Computed values

Al2CS in R3m, No. 160 / DFT (PBE) / elastic constant C13 30.37 GPa / elastic constant C33 140.3 GPa / elastic constant C44 42.30 GPa
rock-salt RbH in Fm-3m, No. 225 / r2SCAN meta-GGA / shear modulus (Hill average) 8.72 GPa / Young's modulus (Hill average) 21.03 GPa / elastic constant C11 27.65 GPa / elastic constant C12 4.06 GPa / elastic constant C44 7.11 GPa
SnGeSi2O8 in C2, No. 5, -1.2% biaxial strain in the (100) plane / DFT-LDA / volume 13 Å³/atom
VCr2AlO6 in R3, No. 146 / r2SCAN meta-GGA (remark: not the ground state; doubtful: it includes the strain energy of another functional's geometry) / energy of formation -2.7 eV/atom
AgIn in R-3m, No. 166 / DFT (PBEsol) / density of states within about 0.2 eV of the Fermi level 0.335 states/eV per atom
Ag3Bi3AuSb in Pmm2, No. 25, on the lattice of Ag3In3AuSb / DFT (PBEsol) / calculated band gap 0.0 eV
AuLi2F3 in I4/mmm, No. 139 / DFT (PBEsol) (remark: doubtful: it relaxed to a cell whose proportions differ from the given one's by over 8%) / volume 12 Å³/atom
Sr3CdIrO6 in R-3c, No. 167 / r2SCAN meta-GGA / net moment 0.1 μB/atom
ordered Ga0.5Al0.5N in P3m1, No. 156, P3m1 order with 38% unlike pairs / DFT (PBEsol) / energy of formation -1.1 eV/atom
Cs2CaH2Cl2 in P4/mmm / PBE+D4 / volume 32 Å³/atom
GeHfO4 in P2_1/c, No. 14 / r2SCAN meta-GGA / hole mass (harmonic mean over directions) 1.912 m_e / shear modulus (Hill average) 119.7 GPa / Young's modulus (Hill average) 306.5 GPa / Poisson's ratio (Hill average) 0.281 / longitudinal speed of sound in a polycrystal 6.991 km/s
HfSi2O6 in C222, No. 21, at 4 GPa / DFT (PBEsol) (remark: doubtful) / hole mass (harmonic mean over directions) 1.880 m_e